Simulation summary

Calculations on a 2D sheet of In2SeS with r²SCAN (remark: doubtful) yield an electron affinity χ of 4.2 eV.
With PBE+D3, we obtain for a 2D sheet of Bi3SbS3Te3 (-2% equibiaxial in-plane strain) (remark: doubtful) an electron affinity χ of 4.4 eV.
Calculations on a sheet of InGaSe3 (+2% uniaxial strain in its plane, at right angles to a shortest lattice vector, other dimensions held) with LDA (remark: doubtful) yield an electron affinity χ of 6.2 eV.
Calculations on a 2D sheet of HfZrS4 (uniaxial strain of +0.8% parallel to the shortest primitive vector) with HSE06@PBE yield an electron affinity χ of 4.8 eV.
Calculations on a 2D sheet of WMoSe4 (+2% equibiaxial in-plane strain) with PBE+SOC yield an electron affinity χ of 4.1 eV.
With PBE0@PBE, we obtain for a 2D sheet of GaAlTe2 (+1.6% equibiaxial in-plane strain) (remark: doubtful) an electron affinity χ of 3.1 eV.
Calculations on a 2D sheet of GeBi2Te4 with GGA-PBEsol yield an electron affinity χ of 4.2 eV.
With LDA, we obtain for a 2D sheet of GeBiSbTe4 an electron affinity χ of 4.5 eV.
With r²SCAN, we obtain for a 2D sheet of Ga2SeS (-1% equibiaxial in-plane strain) (remark: doubtful) an electron affinity χ of 3.7 eV.
With r²SCAN, we obtain for a 2D sheet of MoTe2 (+1.2% equibiaxial in-plane strain) an electron affinity χ of 4.1 eV.
Calculations on a 2D sheet of Mg2SnBr6 (+0.8% equibiaxial in-plane strain) with GGA-PBEsol yield an electron affinity χ of 3.4 eV.
With PBE+D3, we obtain for a 2D sheet of TeI (-1.5% equibiaxial in-plane strain) an electron affinity χ of 4.3 eV.
With HSEsol, we obtain for a sheet of GeO an electron affinity χ of 3.2 eV.
With HSE06@PBE, we obtain for a 2D sheet of HfSSe an electron affinity χ of 4.6 eV.
Calculations on a 2D sheet of NbReS4 (+4.8% equibiaxial in-plane strain) with r²SCAN yield an electron affinity χ of 5.2 eV.
With GGA-PBE, we obtain for a 2D sheet of CrCl3 (+3% equibiaxial in-plane strain) an electron affinity χ of 5.1 eV.